Simulation summary

formula  space group  system  method  remark  result  experiment
ZnGePSb  Cc  -  LDA  doubtful: it includes the strain energy of another functional's geometry  heat of formation -0.05 eV per atom  -
Y-Cd-Pd-Ag compound Y₄CdPdAg₂  P4/nmm  SL with (m, n) = (2, 2)  HSE06  -  calculated VBM–CBM gap 0.00 eV  -
Ti-Ni compound TiNi₄  R-3m  -  HSE06  doubtful: the cell isn't fully relaxed  atomic volume 12.3 A^3/atom  -
scheelite-type SrMoO4  I41/a  -  r2SCAN  -  average electron effective mass 2.48 m0  -
rock-salt InAs  Fm-3m  -  LDA  -  calculated VBM–CBM gap 0.00 eV  InAs (F-43m): band gap 0.35 eV (298 K)
ordered La₂Se₁.₅S₁.₅  P-1  SL with (m, n) = (2, 2)  PET-OMat-S (machine-learned potential)  -  atomic volume 29.0 A^3/atom  -
LiBaCaCuO4  Pmm2  2 + 2 superlattice  HSEsol  -  calculated VBM–CBM gap 1.75 eV  -
Co-Ag compound Co₄Ag  R-3m  -  r2SCAN  -  mean density of states in a window of roughly ±0.4 eV centred on EF 0.752 states/eV per atom; spin polarization ratio near the Fermi energy -66.44 %; maximum site-projected spin moment 1.974 μ_B  -
ScRuGa  Imma  -  SevenNet-l3i5 (machine-learned potential)  -  heat of formation -0.61 eV per atom  -
RbAlP  C2/m  -  HSE06  -  cell parameter a 10.69 Å; unit-cell edge length b 3.955 Å; cell parameter along the c axis 8.466 Å; volumetric mass density 3.054 g/cc; nearest-neighbor distance averaged over all atoms 2.693 Å; β (conventional cell) 119.4 deg  -
SnAsSe₃  -  two-dimensional structure  r2SCAN+D3(BJ)  -  heat of formation -0.17 eV per atom  -
magnesium lanthanum nitride MgLa₂N₂  I4/mmm  -  PET-OMAD-S (machine-learned potential)  -  stiffness matrix element C44 19.87 GPa; ν_VRH 0.355; aggregate compressional wave velocity VP 4.535 km s⁻¹; polycrystalline shear wave velocity 2.147 km s⁻¹; Debye temperature from elastic wave velocities 268.0 K  -
Nb-Pd compound Nb₂Pd  I4/mcm  -  PBEsol  -  mean density of states in a window of roughly ±0.4 eV centred on EF 1.021 states/eV per atom  -
Ni-Cu-Au compound Ni₆CuAu  P2/c  SL with (m, n) = (2, 2)  MACE-MPA-0 (machine-learned potential)  -  B0 175 GPa  -
hexagonal close-packed aluminium  -  -  r2SCAN  -  B0 89 GPa  Al (Fm-3m): bulk modulus 70 GPa (approximate)
W-Ir-Co compound W₂IrCo  P4/mmm  -  TASK  -  mean density of states in a window of roughly ±0.4 eV centred on EF 0.505 states/eV per atom  -
ScIr2Ge  I4/mmm  -  BEEF-vdW  doubtful: it includes the strain energy of another functional's geometry  heat of formation -0.66 eV per atom  -
Cu3In  I4/mmm  -  HSE06  -  mean density of states in a window of roughly ±0.4 eV centred on EF 0.234 states/eV per atom  -
Pd-Sn compound Pd₅Sn  Cmmm  -  PBEsol  -  atomic volume 15.3 A^3/atom  -
Fe3Ni  C2/m  -  PET-OMat-S (machine-learned potential)  -  heat of formation 0.05 eV per atom  -
Cu₃FeSe₂S₂  Cmm2  SL with (m, n) = (1, 1)  PBEsol  -  Debye temperature from elastic wave velocities 247.7 K  -
Nb3TaTiMo2  R-3m  2 + 2 superlattice  HSE06  -  heat of formation -0.08 eV per atom  -
ZrSnS₂Te₂  Cm  -  r2SCAN+D3(BJ)  -  atomic volume 27.9 A^3/atom  -
silicon(IV) sulfide  -  two-dimensional structure, bilayer, one layer rotated by 180°, S directly above S  HSE12s  -  ionisation energy 7.08 eV  -
La-Sc-Al compound LaScAl₄  F-43m  SL with (m, n) = (1, 1)  r2SCAN  -  volumetric mass density 3.968 g/cc; nearest-neighbor distance averaged over all atoms 2.941 Å; cell parameter a 7.875 Å; avg. distance from La to its 16 NNs 3.302 Å; avg. distance from Sc to its 16 NNs 3.301 Å  -
SnGeO4  Cmmm  -  HSE06  -  volumetric mass density 6.648 g/cc; nearest-neighbor distance averaged over all atoms 1.919 Å; cell parameter a 6.423 Å; unit-cell edge length b 6.540 Å; cell parameter along the c axis 3.037 Å; avg. distance from Ge to its 6 NNs 1.914 Å  -
strontium zirconium nitride SrZrN₂  R-3m  -  PBEsol  doubtful: the gap is so narrow that the bands may be inverted  average electron effective mass 0.22 m0  -
W₄B₃C₃  Amm2  SL with (m, n) = (1, 1)  BLYP  -  calculated VBM–CBM gap 0.00 eV  -
scandium niobium nitride ScNbN₂  R3m  -  RPA@r2SCAN  -  heat of formation -1.65 eV per atom  -
Mo-Co-Ni compound MoCoNi₂  P4/mmm  -  PET-OMat-S (machine-learned potential)  -  heat of formation 0.03 eV per atom  -
Mo3MnInSnC2  P3m1  2 + 2 superlattice  r2SCAN  -  magnetic moment per atom 0.22 μB/atom  -
CaRu2SiGe  I4mm  -  PBEsol+DMFT  -  max. long-lived d moment (PM state) 0.050 μ_B; largest unscreened (instantaneous) d-shell local moment 1.415 μ_B; effective mass enhancement 1.115  -